- cubic BaVO3, neutral vacancy on the O sublattice: DFT (r2SCAN) change of the net moment by a vacancy 2 μB
- tetragonal Al2GeS (I-42d, #122), neutral vacancy on the S sublattice: DFT (r2SCAN) change of the net moment by a vacancy 0.00 μB